Simulation summary

cubic ZrAlF₆ (Fm-3m) by DFT (PBE) → crystallographic density Dx 3.10 g/cm3, energy above the convex hull of competing phases 114 meV/atom, E_coh per atom 5.47 eV atom⁻¹